First-principles data

## Sb6Se2Te7 in C2/m, sheet, 1 layer
PET-OMat-S+D3(BJ) (machine-learned potential) results
cleavage energy: 0.39 J/m²